Computed values

We ran PBE+D3(BJ) on a sheet of W2S3Se in Cm (2 layers) and found that its cleavage energy E_cl is 0.59 J/m2.

When Pt substituting for Ag (site 2 of 2) in Ag3In in Cmmm (under +0.5% of biaxial strain in the (110) plane, 1 in 24) is calculated with optB88-vdW (remark: doubtful: it includes the strain energy of another functional's geometry), the substitutional energy is -0.49 eV.

When a nanosheet of Ge2CO2 in No. 119 (4 layers) is calculated with HSE06, the calculated E_g (direct) is 2.837 eV.

When Sb substituting for Se (site 3 of 4) in Hf2ZrS2Se4 in P3m1 (1 in 16) is calculated with PBE+D3(BJ), the substitutional energy is 2.39 eV.